Computed values

VMo (space group Cmm2) (on the lattice of NbMo) was studied in hybrid DFT (HSE06), where its computed band-gap energy equals 0.00 eV.